Calculated properties

## Pb$_4$SnSe$_5$ (I4/mmm), -1.6% strain applied along the [001] axis
PET-OMAD-S (machine-learned potential) results
average volume per atom: 27.6 Å^3/atom

## TbCo12B6 (R-3m)
PBE results
average volume per atom: 9.9 Å^3/atom